When a single Mo adatom on the bare Ti termination of TiN(111) is calculated with r2SCAN+rVV10 (remark: this method missed its lab check on metal adatoms; the program warned about an electronic state; the slab's magnetism may be an artefact), the E_ad, free-atom reference (negative for exothermic adsorption) is -3.976 eV.